Simulation summary

We ran DFT (r2SCAN) on an O atom (bonded to 1 In and 2 Zn; 3.90 Å from the defect) at interstitial H (charge -1; as H on metal; nearest metals Zn at 1.6 Å, In at 2.5 Å, Zn at 2.7 Å, Zn at 3.0 Å and In at 3.1 Å) in reduced-density amorphous InGaZnO₄ (ρ = 4.75 g cm⁻³) (remark: not checked against measurements; a learned potential made the glass; usually not the lowest form at this charge; includes a lasting rearrangement of the glass; without the cell's charged background, about 0.2 eV higher per unit of positive charge; with the core hole its sign may differ) and found that its initial-state contribution to the O 1s binding energy shift from the average over O atoms in the defect-free film is -0.70 eV and its defect-induced initial-state shift in the O 1s binding energy of the same atom is -0.26 eV.
When an O atom (bonded to 2 In and 2 Zn; 2.80 Å from the defect) at an O vacancy holding one H (charge -1; as H on metal; the missing O was bonded to 1 In and 3 Zn; nearest metals Zn at 1.5 Å, Zn at 2.0 Å, Zn at 2.1 Å, In at 2.1 Å and In at 3.5 Å) in amorphous In-Zn oxide (In:Zn = 1:3) is calculated with DFT (r2SCAN) (remark: not checked against measurements; a learned potential made the glass; it may ionize in a larger cell; metals trap two of the electrons, and in HSE06 such forms are almost never as stable as charge +1; without the cell's charged background, about 0.2 eV higher per unit of positive charge; with the core hole its sign may differ), the initial-state contribution to the O 1s binding energy shift from the average over O atoms in the defect-free film is -0.37 eV and the defect-induced initial-state shift in the O 1s binding energy of the same atom is 0.24 eV.